Computed values

With PBEsol, we obtain for In4GaP5 (I-4) a reciprocal of the direction-averaged inverse hole effective mass of 0.137 m_e, a G_VRH of 35.49 GPa, an aggregate Young's modulus Y (VRH) of 91.05 GPa, an elastic stiffness constant C11 of 109.5 GPa and an elastic stiffness constant C12 of 45.78 GPa.